Computed values

Formula  Symmetry  System  Method  Remark  Result
trigonal VTa₂C₃  P-3m1, no. 164  -  revPBE  doubtful: it includes the strain energy of another functional's geometry  enthalpy of formation -0.6 eV/atom
tetragonal Zr₂In₃Al₃  P-4m2, no. 115  under uniaxial strain of +3% in the [001] direction, other dimensions fixed  PBE  -  DOS near E_F (about ±0.2 eV) 0.539 states/eV per atom; strain energy E_s 5.101 meV/atom; uniaxial stress σ (positive in tension) 3.019 GPa
Sc4InBAs6  P3m1  -  r²SCAN  -  density ρ 4.249 g/cm3; average nearest-neighbor distance 2.515 Å; a-axis lattice constant 4.471 Å; c-axis lattice parameter 17.04 Å; mean distance between the As site and its first-shell neighbors 2.642 Å
monoclinic TiNbMoSi₆  P2, no. 3  (001) plane strained biaxially by +2.25%  MACE-MPA-0 (machine-learned potential)  -  volume per atom 15 Å^3/atom